First-principles data

NiCu$_2$O$_3$ [C2/m], temperature: 1200 by PET-OMat, by classical dynamics → mean linear thermal expansion from 300 K to 1200 K in dynamics under a universal potential 15.6 10⁻⁶/K
AcVO4 [I41/amd], temperature: 1200 by PET-MAD, by classical dynamics → mean linear thermal expansion from 300 K to 1200 K in dynamics under a universal potential 0.8 10⁻⁶/K
CdBaSb [C2/m], temperature: 1200 by PET-MAD → mean linear thermal expansion from 300 K to 1200 K in dynamics under a universal potential 24.6 10⁻⁶/K, largest less least expansion among the cell's axes, from 300 K to 1200 K, in dynamics under a universal potential 18.6 10⁻⁶/K
aluminium phosphate (AlPO$_4$) [Cc], temperature: 1200 by PET-MAD → mean linear thermal expansion from 300 K to 1200 K in dynamics under a universal potential 3.5 10⁻⁶/K
PtPdF$_6$ [R$\bar{3}$], temperature: 1200 by PET-OMat → mean linear thermal expansion from 300 K to 1200 K in dynamics under a universal potential 68.4 10⁻⁶/K
YLF (yttrium lithium fluoride), temperature: 1200 by PET-MAD → mean linear thermal expansion from 300 K to 1200 K in dynamics under a universal potential 21.4 10⁻⁶/K, largest less least expansion among the cell's axes, from 300 K to 1200 K, in dynamics under a universal potential 7.8 10⁻⁶/K
InPt$_2$Sc$_2$ [P4/mbm], temperature: 1200 by PET-MAD → mean linear thermal expansion from 300 K to 1200 K in dynamics under a universal potential 14.6 10⁻⁶/K, largest less least expansion among the cell's axes, from 300 K to 1200 K, in dynamics under a universal potential 26.0 10⁻⁶/K
NbFe3Al6 [Pmm2], temperature: 1200 by PET-OMat, by classical dynamics → mean linear thermal expansion from 300 K to 1200 K in dynamics under a universal potential 14.4 10⁻⁶/K